According to r2SCAN+U, CuTa2(P2O7)3 in P2_1/c has a magnetic moment at the Cu site of 0.81 μ_B.

At the r2SCAN+U level, BaFeSi4O10 in P4/nmm shows a magnetic moment at the Fe site of 3.44 μ_B.

According to r2SCAN+rVV10, C14H13ClCuN2O6 in P-1 has a magnetic moment at the Cu site of 0.64 μ_B and a magnetic moment at the Cl site of 0.09 μ_B.

According to r2SCAN, Sc5Ni2Bi in I4/mcm has a magnetic moment at the Ni site of -0.04 μ_B.

At the r2SCAN+rVV10 level, AgI2Cl4 in Imm2 shows a magnetic moment at the Ag site of 0.10 μ_B.

At the r2SCAN level, EuCm3V4O16 in C222 shows a magnetic moment at the Eu site of 5.97 μ_B.

According to r2SCAN+rVV10, C8H12CuN6O6S2 in P2_1/c has a magnetic moment at the Cu site of 0.64 μ_B.

According to r2SCAN+rVV10, YCl2 in R3m has a magnetic moment at the Y site of 0.33 μ_B.